Task: estimate the r²SCAN+rVV10 result for a shorted FeCAP made of (001)-oriented Pca21 Hf0.5Zr0.5O2 and (100)-oriented, oxygen-terminated IrO2 electrodes (8 cation planes thick, ordered alloy, rutile IrO2 strained to fit the film, abrupt single-domain model, polarization counted from cubic fluorite, with 1/2 O added and 1/2 H added for each outermost cation at its top interface, polarized toward the top interface, at the interface that the polarization points toward) (remark: not checked against measurements; the film reconstructed here).
Answer: interfacial Zr–O contact density (Zr in the film, O in the electrode) 5.0 per nm², minimum d(Zr–O) across the interface (film Zr, electrode O) 2.16 Å, average Zr(film)–O(electrode) bond length 2.37 Å, interfacial Hf–Ir contact density (Hf in the film, Ir in the electrode) 6.3 per nm², minimum d(Hf–Ir) across the interface (film Hf, electrode Ir) 2.87 Å and average Hf(film)–Ir(electrode) bond length 3.32 Å